- amorphous Al2O3 on amorphous SiO2, O vacancy with added H (charge +1; 0.3 Å into the amorphous Al2O3 from the interface; nearest its centre are H at 0.0 Å, Si at 1.5 Å and O at 2.5 Å) in a stack: PBEsol on HSE06 geometries (remark: atoms' shifts narrowly missed their lab check; one small model of the interface; includes a wider rearrangement of the stack) initial-state Al 2p BE with the defect minus that without it, for one atom 2.9 Å from the defect center 1.32 eV, initial-state Si 2p BE with the defect minus that without it, for one atom 3.0 Å from the defect center 0.39 eV, initial-state O 1s BE with the defect minus that without it, for one atom 3.0 Å from the defect center 0.26 eV, initial-state Al 2p BE with the defect minus that without it, for one atom 3.4 Å from the defect center 0.42 eV, initial-state O 1s BE with the defect minus that without it, for one atom 3.4 Å from the defect center 1.43 eV, initial-state Al 2p BE with the defect minus that without it, for one atom 3.6 Å from the defect center 0.30 eV